First-principles data

At the transition-state theory on rev-vdW-DF2//r2SCAN+rVV10 level, the reaction O-H* + HfCl4 → O-HfCl3* + HCl at a full inhibitor layer of ethanol (bound by EtOH + OH* → C2H5O* + H2O; 5.6 per nm²), less one molecule per cell, on Cu$_{2}$O(100) with bridging OH at an areal density of 5.6/nm², standing in for copper's native oxide (1.43 nm² supercell, gas pressure 10 Pa) (remark: not checked against measurements; with estimated vibrations) shows a log10 of the net turnover frequency in s⁻¹ at 150 °C, neglecting competing reactions of -1.9, a log10 of the net turnover frequency in s⁻¹ at 250 °C, neglecting competing reactions of -1.7 and a log10 of the net turnover frequency in s⁻¹ at 350 °C, neglecting competing reactions of -1.4.

According to DFT-PBEsol, polar orthorhombic Hf$_{0.5}$Zr$_{0.5}$O$_{2}$ with Si substituting for 6.25% of the cations ((111) layer under equibiaxial strain of -1%, one Hf$_{15}$Zr$_{15}$Si$_{2}$O$_{64}$ special quasi-random cell, domain-wall-free switching with interchange of spacer and polar sublayers) (remark: not checked against measurements) has an energy offset of the reversed-polarization state from the starting state, without dopant migration of 2.0 meV per formula unit and a ferroelectric polarization P$_{s}$ along c, half of the total reversal 2P_s of 43.1 μC/cm2.

According to PBEsol ΔSCF on r2SCAN+rVV10 geometries, a C atom (bonded to 3 H and C; one of 2 alike) of intact adsorbed acetone on Ir(111) with one fcc-bound O atom per four top-layer Ir atoms (2×2 periodicity) (surface coverage 0.98 nm⁻²) (remark: not checked against measurements) has a core-level C 1s binding-energy shift (relative to C bonded to 3 H and C in gaseous acetone, after adding the adsorbate-free surface's work function) of -0.72 eV.

At the DFT-HSE06 level, the point defect Br$_{\mathrm{O}}$ in alpha-Al$_{2}$O$_{3}$ in R$\bar{3}$c (total spin moment of 1 μB in the +2 charge state and 0 μB in the +1 charge state, with a metastable structure in the +2 charge state) (remark: one charge is never the lowest (negative U); such energies were too low in their lab check) shows an E$_{em}$ for electron capture at q = +2 (vertical, if radiative) of 6.27 eV and a vertical optical ionization energy, hole to the valence band, initial charge state +2 of 1.84 eV.

According to r2SCAN with HSE06 band edges, the point defect Ta$_{\mathrm{i}}$ in tetragonal GeO$_{2}$ (remark: a lower state may be missing; spin-orbit coupling matters here, and is left out; less sure for a partly filled d or f shell; an unsure finite-size correction; the host's gap may be too narrow) has a charge-state transition level (5+/3+) referenced to the VBM of 2.01 eV, a charge-state transition level (5+/3+) under the CBM of 1.75 eV, a charge-state transition level (3+/1+) referenced to the VBM of 3.40 eV and a charge-state transition level (3+/1+) under the CBM of 0.36 eV.

According to r2SCAN+rVV10//rev-vdW-DF2, Mo(N(CH3)2)4 adsorbed on Mo(321) (remark: the same calculation in rev-vdW-DF2 missed its lab check on binding energies; some starts fell apart, so it may be short-lived) has an adsorption Gibbs free energy ΔG$_{ads}$(T, p) at T = 200 °C and p = 10 Pa, harmonic approximation of -3.06 eV, an adsorption Gibbs free energy ΔG$_{ads}$(T, p) at T = 300 °C and p = 10 Pa, harmonic approximation of -2.69 eV and an adsorption Gibbs free energy ΔG$_{ads}$(T, p) at T = 400 °C and p = 10 Pa, harmonic approximation of -2.33 eV.

According to ωB97M-V/SMD//B3LYP-D4, the aqueous cleavage of the Si-O bond of Si(CH3)(OH)2-OSiH3 (a cluster model of a low-k organosilicate) by HO2⁻ (keeping its O-O bond) (3 additional explicit water molecules, 1 M etchant, associative mechanism) (remark: this method missed its lab check) has a contribution of the gas-phase electronic energy to Δ‡G at T = 25 °C of 46.2 kJ mol⁻¹, an implicit solvation term in ΔG‡ (25 °C) of 6.2 kJ mol⁻¹, a ZPE part of the Gibbs barrier (25 °C) of 1.7 kJ mol⁻¹, a thermal correction to ΔH‡ at 25 °C (ZPE not included) of -3.2 kJ mol⁻¹ and a -TΔS term in the Gibbs free energy barrier at 25 °C of 8.9 kJ mol⁻¹.

According to CCSD(T)//PBE0-D3(BJ), the gas-phase reaction GaH2(NiPr2) → GaH3 + iPrN=CMe2 (remark: not checked against measurements) has a ΔH‡ (298 K), one step of 134.6 kJ mol⁻¹.

At the CCSD(T) with measured sublimation enthalpies and rev-vdW-DF2's formation energy of the solid level, the reaction Ni(acac)2(g) + Si2H6(g) → NiSi2(s) + 3 C2H2(g) + 4 CO(g) + 7 H2(g) (acac: acetylacetonate) shows a heat of reaction at 298 K (ΔH) of 8.45 eV.

According to rev-vdW-DF2//r2SCAN+rVV10, HfCl4 adsorbed on a full inhibitor layer of acetylacetone (enol) (bound by Hacac + OH* → C5H7O2* + H2O; 4.1 per nm²), less one molecule per cell, on amorphous MoO3 with 4.1 OH per nm² (a model of molybdenum's native oxide) (1.46 nm² cell) (remark: not checked against measurements; a better pose may have been missed; one patch of a glass that a learned potential made; the inhibitor has turned some surface atoms into loose molecules, and may etch; the reference layer relaxed to a lower form) has a molecular adsorption energy, E(surface + molecule) − E(surface) − E(molecule) of -0.85 eV.

At the PBE0-D3(BJ)//ωB97X-D3(BJ) level, the gas-phase dissociation SiMe2(NH2)2 → SiMe(NH2)2 + CH3 (remark: not checked against measurements) shows a BDE(0 K) of 3.80 eV.

At the DD-RSH-CAM level, the point defect Ta$_{\mathrm{Ge}}$ in GeSi$_{3}$ in P$\bar{4}$m2 (chemically ordered alloy) shows a d$_{min}$(Ta–Si), q = +1 of 2.46 Å, a displacement of Ta from the lattice site in charge state +1 of 0.85 Å, a d$_{min}$(Ta–Si), q = 0 of 2.50 Å, a displacement of Ta from the lattice site in charge state 0 of 0.08 Å, a d$_{min}$(Ta–Si), q = -1 of 2.48 Å and a displacement of Ta from the lattice site in charge state -1 of 0.03 Å.

At the optB88-vdW//r2SCAN+rVV10 level, the reaction [C4H9O3P]H* + Hf(NEtMe)4 → [C4H9O3P]Hf(NEtMe)3* + HNEtMe (Hf(NEtMe)4 = tetrakis(ethylmethylamido)hafnium) at a full inhibitor layer of butylphosphonic acid (bound by BuPO3H2 + OH* → PC4H10O3* + H2O; 3.3 per nm²), less one molecule per cell, on amorphous HfO$_{2}$ with 6.7×10¹⁴ OH/cm² (1.19 nm² supercell) (remark: not checked against measurements; one patch of a glass that a learned potential made; other bonds change too; the separated products may be too high) shows an E(separated products) − E(separated reactants) of -1.42 eV.

According to ωB97M-V/SMD//B3LYP-D4, the aqueous cleavage of the Si-O bond of C6H18O3Si3 (SMILES C[Si]1(C)O[Si](C)(C)[O:2][Si:1](C)(C)O1, between its mapped atoms) by water (3 additional explicit water molecules, pure water, direct pathway without an adduct) (remark: this method missed its lab check) has a contribution of the gas-phase electronic energy to Δ‡G at T = 25 °C of 114.8 kJ mol⁻¹, an implicit solvation term in ΔG‡ (25 °C) of -25.6 kJ mol⁻¹, a ZPE part of the Gibbs barrier (25 °C) of -0.7 kJ mol⁻¹, a thermal correction to ΔH‡ at 25 °C (ZPE not included) of -5.1 kJ mol⁻¹ and a -TΔS term in the Gibbs free energy barrier at 25 °C of 58.9 kJ mol⁻¹.

According to transition-state theory on HSE06-D3(BJ)//r2SCAN+rVV10, tetrakis(dimethylamido)hafnium adsorbed on hydroxylated monoclinic ZrO2(-111), with 4.5 bridging OH per nm² (1.33 nm² cell, gas at 10 Pa) (remark: not checked against measurements; includes a rearrangement of the surface) has a log10 θ$_{eq}$ of the intact molecule at 250 °C, neglecting reactions of 0.0.

At the ωB97M-V//PBE0-D3(BJ) level, the gas-phase reaction TaF4I → TaF4 + I shows a bond strength as the dissociation enthalpy at T = 298 K of 245.2 kJ mol⁻¹, a reaction Gibbs free energy at 298 K and 1 bar of 206 kJ mol⁻¹, a reaction Gibbs free energy at 500 K and 1 bar of 178 kJ mol⁻¹ and a reaction Gibbs free energy at 700 K and 1 bar of 150 kJ mol⁻¹.